SCAN+rVV10 gives cesium hexafluoroaurate(V) [R-3m] a calculated E$_g$ of 2.95 eV.
PBEsol gives O6 Pt1 Sr1 W1 [P312] a calculated E$_g$ of 1.83 eV.
HSE06 gives Cu1 Pd2 Zr1 [I4/mmm] a calculated E$_g$ of 0.00 eV.
HSE06 gives La2 Ni2 Sn1 [Immm] a calculated E$_g$ of 0.00 eV.
HSE06 predicts that Ag1 Al7 [Pmmm] has a calculated E$_g$ of 0.00 eV.
HSE06+D3(BJ) predicts that Ca3 Cd1 Cl4 F4 [Pm] has a calculated E$_g$ of 5.70 eV.
r²SCAN+SOC gives TiAuZn2 [P4/mmm] a calculated E$_g$ of 0.00 eV.
RS-DDH gives ordered ZnS$_{0.5}$Se$_{0.5}$ [P-4m2] a calculated E$_g$ of 2.78 eV.